Zr6FeSi2 (P31m), neutral Si vacancy, 27-atom cell by PBEsol+DMFT -> maximum long-time d-shell magnetic moment in the paramagnetic phase 0.232 μ_B, largest unscreened (instantaneous) d-shell local moment 1.775 μ_B
BaFeSi3 (I4mm), (100) surface, 8.5 Å film by DFT (PBEsol) -> mean distance to the closest neighbouring atom 2.492 angstrom, slab thickness between the outermost nuclei 6.908 angstrom, min. internuclear distance 2.223 angstrom
Pt₅In, (010)-oriented slab, ≈12-Å-thick layer by r2SCAN meta-GGA -> WF 5.52 eV
GaAl₂Sb₃ (010) (Cc), t_film = 19.5 Å by DFT (PBEsol) -> surface energy per unit area 0.60 J m-2
Pd₃Ni₇ (110) (C2/m), t_film = 10.4 Å by MEAM (force field) -> surface energy per unit area 1.85 J m-2
molybdenum, substitutional Cd dopant, on 1 of 32 sublattice sites by HSE06 hybrid DFT (remark: doubtful: it includes the strain energy of another functional's geometry) -> energy of substitution 1.80 eV
Fe4Al3Si (P4/mmm) by TM (remark: doubtful: it includes the strain energy of another functional's geometry) -> formation energy per atom -0.42 eV/atom
InGaAl₃P₅ (11-20) (R3m), t_film = 7.8 Å by DFT (PBEsol) -> calculated bandgap 1.25 eV
ScPd2Cu (I4/mmm) by MACE-MPA-0 (machine-learned potential) -> Hill-averaged shear modulus G_H 49.85 GPa, VRH Young's modulus 132.5 GPa, elastic stiffness coefficient c11 176.1 GPa, elastic stiffness coefficient c12 108.7 GPa, elastic stiffness coefficient c13 107.5 GPa, elastic stiffness coefficient c33 163.0 GPa
fergusonite lutetium tantalate (C2/c), S substitutional on O (3-fold site), on 1 of 16 sublattice sites by MACE-MPA-0 (machine-learned potential) -> energy of substitution 4.63 eV
K2Se5 (C2/m), neutral Se vacancy (5-fold site), 28-atom cell, K-rich by r2SCAN+D4 -> formation energy E_f -0.39 eV
KAuC2 (P4/mmm), (110) surface, 6.0 Å film by DFT (PBEsol) -> IP 4.97 eV
Pd₃Cu₂ (110) (P4/mmm), t_film = 7.7 Å by HSE06 hybrid DFT -> calculated bandgap 0.00 eV
W3MoS4Te4 (Cm), sheet, 2 layers by SOGGA -> IP 4.98 eV
In₂AlTe₄ (I-42m), Bi substitutional on In, on 1 of 8 sublattice sites by HSE06 hybrid DFT (remark: doubtful: it relaxed to a cell whose proportions differ from the given one's by over 8%) -> density of states within about 0.4 eV of the Fermi energy 0.212 states/eV per atom
FeCo₄Ni₄ (001) (I4/mmm), t_film = 5.2 Å by DFT (PBEsol) -> density of states within about 0.2 eV of the Fermi energy 1.457 states/eV per atom, electron spin polarization in an energy window around E_F -74.43 %, largest local spin magnetic moment μ_spin 3.012 μ_B
MgCd₃STe₃ (P3m1) by HSE06 hybrid DFT -> calculated bandgap 1.63 eV
Li₆CuB₄O₁₀ (P1), neutral O-site vacancy (site 8 of 10), 42-atom supercell by r2SCAN meta-GGA -> mean outward NN displacement Δr around the defect -0.268 angstrom, displacement d_max of the most displaced host atom 0.442 angstrom
Hf₂Zr₂SnS₁₀ (C2/m), free-standing 2D crystal, 2 layers thick by TM -> IP 6.58 eV
In₂TeS, neutral In-site vacancy (next to 1 In and 3 Te) in a sheet, 36-atom supercell by r2SCAN meta-GGA -> calculated width of the largest electronic gap close to E_F 0.870 eV, calculated gap between the highest occupied and lowest unoccupied levels 0.000 eV
NbWMo₂Se₈ (Imm2), neutral Se-site vacancy (site 2 of 4), 24-atom supercell, referenced to the pure elements by optB88-vdW (remark: doubtful: it includes the strain energy of another functional's geometry) -> formation energy E_f 2.99 eV
HfSnSe₄ (P2₁/m), free-standing 2D crystal, 1-layer slab by DFT-LDA -> IP 6.12 eV
KZrO₃ (C2/m) by HSE06 hybrid DFT (remark: doubtful: two programs disagree under PBEsol) -> a-axis length 11.14 angstrom
Sr2TiSnO6 (Fm-3m) by DFT (PBEsol) -> Hill-averaged shear modulus G_H 100.1 GPa, VRH Young's modulus 251.3 GPa, Voigt-Reuss-Hill Poisson ratio ν_VRH 0.256, polycrystalline longitudinal sound velocity 7.263 km/s, shear sound speed (polycrystalline) 4.162 km/s, θ_D from elastic constants 591.8 K